DFT results

Compound, System, Method, Remark, ΔRA relative to the clean boundary [fΩ m²], Areal resistance [fΩ m²], Mean electron reflectance [%], Specific Landauer conductance (per unit area) [×10¹⁵ S/m²]
Cu_Ni substitution at the Σ3 (111)[11̄0] STGB in CsCl-type NiAl, boundary loaded with 3.52 solute atoms per nm², PBEsol + Landauer transport, the same calculation in r2SCAN missed its lab check on pure metals' clean boundaries; may not be converged, 0.036, 0.716, 43.7, 0.6106